Within transition-state theory on rev-vdW-DF2//r²SCAN+rVV10, the reaction NH3(g) + Cl* → NH2* + HCl(g) (exchange with a surface group; the molecule's H atom bonds to the surface group's Cl atom, and the rest of the molecule stays on the surface) at a surface Ga atom on otherwise clean GaN(10-10) (a neighbouring N bears H, 1.32 nm² cell) (remark: not checked against measurements; a higher saddle may lie on the way; the barrier may be largely the molecule's release from another site; the products lie above the transition state) is found to have a log10 of the rate of crossing the barrier in s⁻¹ (from the gas at 1 Torr, per free site, 700 °C) of -2.4, a log10 of the rate of crossing the barrier in s⁻¹ (from the gas at 1 Torr, per free site, 900 °C) of -1.5, a log10 of the rate of crossing the barrier in s⁻¹ (from the gas at 1 Torr, per free site, 1100 °C) of -0.8, a log10 of the rate constant of crossing the barrier in s⁻¹ (from the adsorbed state, 700 °C) of 0.3, a log10 of the rate constant of crossing the barrier in s⁻¹ (from the adsorbed state, 900 °C) of 2.6 and a log10 of the rate constant of crossing the barrier in s⁻¹ (from the adsorbed state, 1100 °C) of 4.3.